crystal, space group, system, theory, remark, result
In2O3 in the amorphous phase, -, "O atom (neighbours In at 2.08 Å (which has 5 O), In at 2.20 Å (6 O), In at 2.29 Å (5 O), In at 2.45 Å (6 O); 2.32 Å from the defect) at an O vacancy (charge +2; the missing O was bonded to 4 In; nearest metals In at 2.5 Å, In at 2.5 Å, In at 2.5 Å, In at 2.7 Å and In at 3.5 Å)", r²SCAN ΔSCF, "not checked against measurements; a learned potential made the glass; without the cell's charged background, about 0.2 eV higher per unit of positive charge", "O 1s chemical shift in binding energy, referenced to the average of all O sites in the defect-free film 0.10 eV"
amorphous oxide of In and Ga in the atomic ratio 1:2, -, "In atom (with a share of the trapped electrons; neighbours O at 2.20, 2.26, 2.35, 2.48 and 2.64 Å; nearest metal In at 3.08 Å; 2.53 Å from the defect) at interstitial H (charge -1; as a hydroxyl; nearest metals Ga at 2.3 Å, Ga at 2.5 Å, In at 2.5 Å, Ga at 2.9 Å and In at 3.0 Å)", r2SCAN, "such values missed their lab check, which had only other elements; a learned potential made the glass; metals trap two of the electrons, and in HSE06 such forms are almost never as stable as charge +1; includes a lasting rearrangement of the glass", ¹¹⁵In nuclear quadrupole coupling constant (C_Q) -327 MHz; asymmetry η_Q of the quadrupole coupling tensor 0.53
Ni2Si, Pnma, "Sc on Ni's site, the lowest of the inequivalent sites", r2SCAN, -, QTAIM atomic charge q(Sc) 1.50 e; local magnetic moment on Sc 0 μB; V_rel 12.1 Å³; minimum Sc-Ni distance 2.59 Å; minimum Sc-Si distance 2.59 Å
first transition state in the aqueous cleavage of the In-O bond of In(OH)2(H2O)-OIn(OH)2(H2O) (a cluster model of In2O3) by two HF, -, "3 further explicit waters, etchant at 1 mol/L, its parts already together, a path on which the metal first binds the new group; at this point: In-F forms", B3LYP-D4/C-PCM, -, In–O distance to the leaving group 2.154 Å; magnitude of the imaginary frequency ν‡ 95 1/cm; incipient In–F bond length 2.797 Å; ∠(incoming group···central atom–leaving group) 95 °